Computed values

Compound, Space group, Functional, Result
LaMn2Al2C, No. 123, r²SCAN, imaginary part of the interband dielectric function at 3 eV 13; imaginary part of the interband dielectric function at 5 eV 8.3
Y4TiO4Se4, C2/m, r2SCAN shifted to the HSE06 gap, real part of the refractive index for E ∥ b at 589 nm 1.88; principal refractive index at 589 nm (axis inclined 10° to c) 2.52; refractive index at 589 nm nearly normal to the bc plane 2.60
Bi2GeS4, No. 62, r2SCAN shifted to the HSE06 gap + spin-orbit coupling, n∞ 3.72; optical dielectric constant 13.8; refractive index at 589 nm 4.49; Δn(λ → ∞) 0.319; optical anisotropy Δn (589 nm) 0.675; photon energy at which the direct absorption coefficient reaches 1 μm⁻¹ 1.16 eV
TlUWO6, No. 74, r2SCAN+U, EFG Vzz (Tl) -13.0 ×10²¹ V/m²; Tl quadrupolar asymmetry parameter ηQ 0.25; EFG Vzz (W) 7.29 ×10²¹ V/m²; W quadrupolar asymmetry parameter ηQ 0.42
CdHF, No. 69, HSE, theoretical bandgap 0.96 eV
La6Rh2Sn, No. 12, r²SCAN, colour parameter L* 79; CIELAB a* 1; CIE 1976 b* coordinate 3; C* (CIELAB color) 3
ScZrCu2, No. 6, r²SCAN, stiffness matrix element C44 66.8 GPa; stiffness matrix element C55 23.7 GPa; stiffness matrix element C66 57.3 GPa; stiffness matrix element C15 17.2 GPa; stiffness matrix element C25 -12.7 GPa; stiffness matrix element C35 20.3 GPa
C14H13ClO4, P-1, r2SCAN+rVV10, average C Bader charge 0.29 e; average H Bader charge 0.07 e; average O Bader charge -1.18 e; average Cl Bader charge -0.25 e